1. Yb3Rh4Ge13 [Pm-3n]: DFT-r2SCAN enthalpy of formation -0.48 eV per atom
2. beta-CuB4O7: r²SCAN shifted to the HSE06 gap RI at 589 nm (along a) 1.77, refractive index nb at 589 nm 1.71, refractive index n in the crystallographic c direction at λ = 589 nm 1.83
3. hexagonal LaBr3 [P6_3/m]: r²SCAN+rVV10 ΔE(VB1–VB2) 0.00 eV
4. C13H9BrN4 [Cc]: r²SCAN+rVV10 calculated energy gap 3.02 eV